DFT results

Co2Ga2S5 (No. 194)
functional: MS-B86bl
magnetic moment per atom: 0.22 μB/atom

HfVSn2S8 (No. 156), +1% biaxial strain in the (0001) plane
functional: r2SCAN+D3(BJ)
magnetic moment per atom: 0.08 μB/atom

Cu3Pt2Ni (No. 156)
functional: optB86b-vdW
magnetic moment per atom: 0.05 μB/atom

CoNi3Au3In3 (P3m1)
functional: TASK
magnetic moment per atom: 0.18 μB/atom

Fe3CoPdMn (No. 156)
functional: DFT (LDA)
magnetic moment per atom: 2.15 μB/atom

Ni (Fm-3m), +1.5% uniaxial strain along [111], other dimensions held
functional: DFT (r2SCAN)
magnetic moment per atom: 0.72 μB/atom
observed: unstrained Ni (fcc, Fm-3m): saturation moment per atom = 0.604 μB

V5Au7 (No. 12)
functional: BEEF-vdW
magnetic moment per atom: 0.40 μB/atom

LiCaFeO3 (No. 5)
functional: r2SCAN0
magnetic moment per atom: 0.00 μB/atom

RhMnNi2Se8 (C2/m)
functional: DFT (r2SCAN)
remark: not the ground state
magnetic moment per atom: 0.24 μB/atom

UCuGe (P-6m2)
functional: optPBE-vdW
magnetic moment per atom: 0.95 μB/atom

wolframite-type MnMoO4 (P2/c), on the lattice of MgMoO4
functional: AM05
magnetic moment per atom: 0.83 μB/atom

PbMn2F6 (No. 162), spins alternating (11-20) planes
functional: SCAN+rVV10
magnetic moment per atom: 0.00 μB/atom